Computed values

- 2H-MoTe₂, atomically thin sheet, layer count 3: DFT (PBEsol) electron effective mass 0.53 electron masses
- BaSrPb₂O₆ (Imm2, no. 44): LAK electron effective mass 0.48 electron masses
- Sr2Ca2SnGe (Pmn21): revTPSS electron effective mass 0.21 electron masses
- WMoO₆ (Pm, no. 6): vdW-DF-C09 (remark: doubtful) electron effective mass 0.72 electron masses
- Al₄GeO₈ (C2/m, no. 12): LAK electron effective mass 0.43 electron masses
- HfSn2GeO8 (P2/m): DFT (PBEsol) electron effective mass 0.25 electron masses
- Bi2TaSbO8 (Immm): DFT (PBE) (remark: doubtful: the gap is so narrow that the bands may be inverted) electron effective mass 0.38 electron masses
- Cs₄Li₂InGaCl₁₂ (I4/mmm, no. 139): PW91 electron effective mass 0.63 electron masses
- Ga₄Sc₂AlInO₁₂ (P1, no. 1): DFT (PBE) electron effective mass 0.32 electron masses
- Sb₄SSe₃Te₂ (Cm, no. 8), atomically thin sheet, layer count 2: r2SCAN+D3(BJ) (remark: doubtful) electron effective mass 0.15 electron masses
- ScInAl₂O₆ (R3, no. 146): DFT (PBEsol) (remark: doubtful) electron effective mass 0.41 electron masses
- HfSSe (P21/m), sheet, 2 layers: PBE+D3(BJ) (remark: doubtful: the result may have an error that comes from the set-up or the analysis) electron effective mass 0.38 electron masses
- Rb₂Sn₂Cl₅Br (Cmmm, no. 65): DFT (PBE) electron effective mass 0.21 electron masses
- CdGeBr6, sheet: r2SCAN meta-GGA electron effective mass 2.56 electron masses
- Ag3Cl2F (I4/mmm): DFT (PBE) electron effective mass 0.32 electron masses
- Li₈PNH₂ (I4̄, no. 82): vdW-DF2 electron effective mass 0.49 electron masses
- Au6CdZrSeS5 (P1): DFT (PBEsol) electron effective mass 0.31 electron masses
- Cd2MgZnSe4 (Pm): r2SCAN meta-GGA electron effective mass 0.14 electron masses
- In₂Ga₆P₆SbAs (P1, no. 1): r2SCAN meta-GGA electron effective mass 0.10 electron masses
- Nb2SeS3Br4 (Cm), sheet, 3 layers: PBE+D3(BJ) electron effective mass 1.10 electron masses
- Pb₁₀ZnCdTe₁₂ (C2/m, no. 12): r2SCAN meta-GGA electron effective mass 0.23 electron masses
- CdMgAlGa3O8 (R3m): DFT (PBEsol) electron effective mass 0.26 electron masses
- rhombohedral WS₂: LDA (VWN) electron effective mass 0.51 electron masses
- BaSrTiSnO₆ (F4̄3m, no. 216): r2SCAN meta-GGA (remark: doubtful) electron effective mass 3.20 electron masses